First-principles data

compound	space group	system	theory	surface energy σ [J/m²]
Pt<sub>5</sub>Ni<sub>4</sub>(110)	I4/mmm, no. 139	film thickness 22.7 Å	MEAM (force field)	2.09